{"compound": "the reaction CH3CH2OH* → CH2CH2OH* + H* on Ru(0001) precovered with 1.3 dmpd per nm²", "system": "1.59 nm² cell, dmpd: 2,4-dimethylpentadienyl", "method": "r2SCAN+rVV10//rev-vdW-DF2", "remark": "the same calculation in rev-vdW-DF2 missed its lab check on clean surfaces' barriers", "intrinsic activation energy of the surface step, from the adsorbed reactant [eV]": 0.62, "Ea,rev (from separately adsorbed products) [eV]": 0.85}
{"compound": "bare Si₀.₅Ge₀.₅(100) in the p(2×2) buckled-dimer reconstruction", "system": "C atom (bonded to 2 C and O) of intact adsorbed acetylacetone (enol), coverage 0.82 × 10¹⁴ cm⁻²", "method": "PBEsol ΔSCF on r2SCAN+rVV10 geometries", "remark": "one random arrangement of the alloy; less sure, as electrons probably drifted into a level that the hole pulls down", "C 1s BE (vs. E_vac of the adsorbate-free surface, one-point calibration to experiment) [eV]": 290.87}
{"compound": "lutetium monosilicide (LuSi)", "space_group": "Cmcm", "system": "lutetium self-interstitial", "method": "DFT-PBEsol", "remark": "the same calculation in r2SCAN missed its lab check on diffusion in compounds; its lowest form is Lu on Si's site plus Si interstitial", "energy of the saddle point for b-axis diffusion above the unreconstructed defect configuration [eV]": 1.67}
{"compound": "clean C54-TiSi₂(001) slab", "system": "Si atom (in CH3Cl2Si; bonded to C and 2 Cl, and to Si of the surface) of reacted SiMeCl3 (split into CH3Cl2Si (on Si and Ti) and Cl (on Ti)), coverage 0.64 × 10¹⁴ cm⁻²", "method": "RPBE ΔSCF on r2SCAN+rVV10 geometries", "remark": "not checked against measurements; the thin slab distorts; the surface is metastable, as it has a lower form; other products may be lower", "core-level Si 2p3/2 binding-energy shift (relative to Si bonded to C and 3 Cl in gaseous SiMeCl3, after adding the adsorbate-free surface's work function) [eV]": -3.66}
{"compound": "subsurface H_i at the Al-terminated γ-TiAl(110) surface", "system": "indices of the four-atom cell, the most weakly bound atom of an adsorbed layer of 10.2 H atoms/nm² (7 per cell), with the others left on the surface, most stable site 2.15 to 5 Å deep", "method": "r2SCAN+rVV10 on rescaled rev-vdW-DF2 geometries", "remark": "the same calculation in rev-vdW-DF2 missed its lab check on pure metals; the slab may have a lower magnetic state", "energy with respect to surface-adsorbed H [eV]": 0.13}
{"compound": "hydroxylated (1̄11)-oriented monoclinic HfO₂ surface with 2.3 × 10¹⁴ terminal and 2.3 × 10¹⁴ bridging OH per cm²", "system": "band of the rock of CH3 bonded to Si (mixed with the antisymmetric Si-C stretch of CH3 bonded to Si; the lower in wavenumber of 2 such; 2 modes per cell) at the reacting site after the step O-H* + SiMe3(NMe2) → O-SiMe3* + HNMe2, cell covering 1.3 square nanometres", "method": "rev-vdW-DF2", "remark": "not checked against measurements; the product may have lower forms", "IR band intensity per simulation cell (electric field along the surface normal) [km/mol]": 0.2}
{"compound": "amorphous GaZnO_x (Ga/Zn = 1/5)", "system": "O atom (bonded to 4 Zn; 3.40 Å from the defect) at an O vacancy holding two H (charge 0; as two H on metals; the missing O was bonded to 1 Ga and 3 Zn; nearest metals Ga at 1.6 Å, Zn at 2.1 Å, Zn at 2.2 Å, Zn at 3.0 Å and Zn at 3.5 Å)", "method": "LAK on r2SCAN geometries", "remark": "such values missed their lab check; a learned potential made the glass; includes a lasting rearrangement of the glass", "¹⁷O quadrupolar coupling constant C_Q [MHz]": 4.02}
{"compound": "amorphous Ga-Zn oxide (Ga:Zn = 5:1)", "system": "Ga atom (bonded to 4 O at 1.84 to 1.89 Å) (the higher in coupling of 2 such), defect-free, quenched sample 7", "method": "r2SCAN with semicore states", "remark": "such values missed their lab check; a learned potential made the glass", "gallium-71 quadrupolar coupling C_Q [MHz]": 16.2}
{"compound": "a parallel bilayer of GaSe-type AlSe on GaSe sliding from AbbA BccB to AbbA CaaC stacking", "system": "sites lettered from the bottom, anions in capitals, strained to a common lattice", "method": "optB86b-vdW", "remark": "not checked against measurements", "lattice constant [Å]": 3.761, "change in the electrostatic potential offset (upper vacuum plateau minus lower) [mV]": 25.1, "2D ferroelectric polarization (half the magnitude of the out-of-plane dipole change per area on switching) [pC/m]": 0.111}
{"compound": "gas-phase dissociation ZrPh(OMe)3 → Zr(OMe)3 + Ph", "method": "ωB97M-V//ωB97X-D3(BJ)", "remark": "not checked against measurements", "BDE(0 K) [eV]": 3.53}
{"compound": "the reaction Ir(acac)3* → Ir(acac)2* + acac* on Ir(111) precovered with 3.1 C2H5 per nm²", "system": "1.61 nm² cell, acac: acetylacetonate", "method": "harmonic transition-state theory on rev-vdW-DF2", "remark": "this method missed its lab check on clean surfaces' barriers; any barrier to entering the layer is left out; DFT didn't follow the whole path; may be too fast, as any rise to the separated fragments isn't counted", "base-10 logarithm of the reaction probability per incident gas molecule at 300 °C, if not blocked by the layer": -12.1}
{"compound": "GaN(10-10), with one NH2 on each top Ga and one H on each top N, after adsorbing 2.0 HF per nm²", "system": "reaction HF(g) → HF(surface, split or whole), 0.99 nm² cell", "method": "HSE06//r2SCAN+rVV10", "remark": "not checked against measurements", "mean differential reaction energy over the range from zero to this coverage [eV]": -1.28, "mean energy change of the reaction on going from 1.0 nm⁻² to this coverage [eV]": -1.35}
{"compound": "polar orthorhombic (Pca21) HfO2 with Mg on 3.12% of the cation sites and Mo on 3.12% of the cation sites", "system": "stress-free, one quasi-random Hf30MgMoO64 cell, single domain, axis 1 the long one and 3 along the polarization as counted from fluorite", "method": "r2SCAN+rVV10", "remark": "not checked against measurements", "C11 [GPa]": 375, "C22 [GPa]": 401, "C33 [GPa]": 393, "C23 [GPa]": 128, "C13 [GPa]": 106, "C12 [GPa]": 142}
{"compound": "CH₃-precovered (7.4 nm⁻²), Si-terminated Mo₃Si(110) with adsorbed CH₂", "system": "1.35 nm² of surface per periodic cell", "method": "rev-vdW-DF2", "remark": "this method missed its lab check on clean surfaces; the layer rearranges into a lower form than its reference", "formation energy relative to CH₄(g) and H₂(g) [eV]": 1.52, "shift in adsorption energy vs. the clean surface (positive if weaker) [eV]": 0.63}
{"compound": "Al₀.₂₅Ga₀.₇₅N/Si₃N₄ heterostructure formed on the polar surfaces of Al₀.₂₅Ga₀.₇₅N", "system": "N atom (bonded to 2 Al at 1.83 to 1.84 Å and 2 Ga at 1.91 to 2.20 Å; 2.5 Å from the defect's centre; 1.5 Å into the Al0.25Ga0.75N from the interface at the N face (000-1) of Al0.25Ga0.75N) at an N vacancy (charge -1; 3.3 Å into the Al0.25Ga0.75N from the interface at the N face (000-1) of Al0.25Ga0.75N) in a stack", "method": "r2SCAN ΔSCF on HSE06 geometries", "remark": "atoms' shifts narrowly missed their lab check; one small model of the interface", "N 1s BE shift vs. the same atom without the defect [eV]": -1.89}
{"compound": "CaMgSi₂O₆ with an amorphous structure", "system": "one H2 molecule, at one cell's bottleneck, in a ring of 2 Ca, 1 Mg, 4 Si and 7 O atoms, centred 1.47 Å from the nearest atom of the undisturbed glass, closest contact H to O 1.75 Å, at the transition state", "method": "r2SCAN+rVV10", "remark": "a learned potential made the glass; bonds of the glass change", "QTAIM charge of the molecule [e]": -0.02, "intramolecular bond length [Å]": 0.753, "displacement of the most displaced atom of the amorphous host [Å]": 0.72, "ΔE_strain of the amorphous host [eV]": 0.51}
{"compound": "fourth intermediate in the aqueous cleavage of the Si-N bond of Si(NH2)2(OH)-N(SiH3)2 (a cluster model of silicon nitride) by two HF", "system": "3 further explicit waters, etchant at 1 mol/L, its parts already together, associative path; at this point: adduct", "method": "B3LYP-D4/C-PCM", "d(Si–N) for the bond to the leaving group [Å]": 1.951}
{"compound": "amorphous InGaO_x (In/Ga = 1/1)", "system": "Ga atom (bonded to 5 O at 1.85 to 2.25 Å), pristine structure from quench run 5", "method": "r2SCAN with semicore states", "remark": "such values missed their lab check; a learned potential made the glass", "gallium-71 quadrupolar coupling C_Q [MHz]": -12.9}
{"compound": "SiH₃Cl* → SiH₃* + Cl* step on Si-terminated NbSi₂(101̄2) at a CH₃ precoverage of 7.8 nm⁻²", "system": "1.53 nm² of surface per periodic cell", "method": "harmonic transition-state theory on r2SCAN+rVV10//rev-vdW-DF2", "remark": "the same calculation in rev-vdW-DF2 missed its lab check on clean surfaces' barriers; the barrier may be too high, as the path starts above the reactants' lowest state; the surface itself rearranges; the layer rearranges into a higher form than its reference, and a lower one may exist; may include a further rebuilding of the surface; the barrier may be too low, as DFT didn't follow the whole path", "base-10 logarithm of the reaction probability per incident gas molecule at 300 °C, if not blocked by the layer": -9.0}
{"compound": "hydroxylated (111) surface of bixbyite-type In₂O₃, bearing 3.4 bridging OH groups per square nanometre", "system": "reaction O-H* + In(EtCp) → O-In* + EtCpH (first ligand exchange), cell cross-section 1.78 nm² parallel to the surface", "method": "transition-state theory on r2SCAN+rVV10", "remark": "this method missed its lab check on barriers; a higher saddle may lie on the way; the products lie above the transition state", "log10 of the rate constant in s⁻¹ from the adsorbed state at 100 °C": -3.9, "log10 of the rate constant in s⁻¹ from the adsorbed state at 200 °C": -0.3, "log10 of the rate constant in s⁻¹ from the adsorbed state at 300 °C": 2.0, "log10 of the rate constant in s⁻¹ from the adsorbed state at 400 °C": 3.7}
{"compound": "bond-switching model of amorphous SiO₂ at normal density", "system": "reaction Si-O + H2 → Si-H + H-O of one molecule with one Si-O bond, one typical scissile bond of 1.62 Å in the bare host, first coordination shell of the Si to be attacked: 4 O, of the leaving O: 2 Si subtending 127°", "method": "r2SCAN+rVV10", "remark": "the glass is a bond-switching model", "Bader effective charge of the Si being attacked [e]": 3.26, "Bader charge on the leaving O atom [e]": -1.64}
{"compound": "amorphous Al2O3 with 7.2 F per nm²", "system": "ligand transfer F* + In(CH3)3 → CH3* + InF(CH3)2, which hands CH3 to a top Al atom (originally bonded to 2 O and 2 F), 1.11 nm² cell", "method": "r2SCAN+rVV10", "remark": "one patch of a glass that a learned potential made; the surface is metastable, as it has a lower form", "d(C–Al) of the new bond in the product [Å]": 1.92}
{"compound": "perovskite BaZrO₃ with 2 Y substituting for Zr and 1 O vacancy per 8 formula units", "system": "energetically lowest arrangement found, zero-stress geometry, Pmm2, pseudocubic a ≤ b ≤ c (a shortest, c longest)", "method": "r2SCAN+rVV10", "remark": "this method missed its lab check; the cell is polar, so this may be a frozen ferroelectric's response", "ω_soft (E ∥ a) [cm⁻¹]": 97, "soft TO mode frequency for E ∥ b [cm⁻¹]": 115, "soft-mode frequency (E ∥ c) [cm⁻¹]": 133, "soft-mode fraction of the ionic dielectric constant along a": 0.23, "ratio of the soft-mode dielectric strength to the ionic permittivity along b": 0.23, "relative contribution of the soft mode to the lattice dielectric constant along c": 0.15}
{"compound": "NaCl-type AlN with 12.5% Be and 12.5% Hf substitution on the cation sublattice", "system": "fully relaxed, single Al₃₆Be₆Hf₆N₄₈ SQS", "method": "HSE06 on r2SCAN+rVV10 geometries", "remark": "the same calculation in r2SCAN+rVV10 missed its lab check", "energy relative to the wurtzite phase [meV per formula unit]": 227.5}